Calculated properties

transition-state theory on r2SCAN+rVV10 (no better than guessing on published processes) predicts that the initial uptake of Mo(CO)6 after the inhibitor HCOOH (100 Pa; a full layer wherever it stays) on pair of bare Mo(110) and, as its reference, amorphous SiO2 with 4.1 OH/nm² (p_precursor = 10 Pa) (remark: this method missed its lab check on sticking probabilities; first steps on ideal surfaces, not a film's selectivity; one patch of a glass that a learned potential made; the slab has a lower form; this approach missed its lab check on selectivity; uptake on SiO2 is rough) has a log10 of the uptake rate on Mo(110) over that on SiO2 (150 °C) of -8.4 and a log10 of the uptake rate on Mo(110) over that on SiO2 (250 °C) of -7.5.